Formula  Space group  System  Method  Mean isomer shift against Ru metal [mm/s]
ordered W0.5Mo0.5Ru3  P-6m2  Mössbauer signal from 99Ru nuclei  r2SCAN  0.05
Ru3(CO)6Cl6·8H2O  P-1  99Ru Mössbauer spectrum  r²SCAN+rVV10  -0.40
Sc2TiRu5Si2  P4/mbm  Mössbauer signal from 99Ru nuclei  r2SCAN  -0.24
V6Ru5Ir  P2/m  99Ru Mössbauer spectrum  r2SCAN  0.08